Ru3Rh4 in C2/m, (100) surface, 4.5 Å film | GGA-PBE | surface energy σ 2.56 J m-2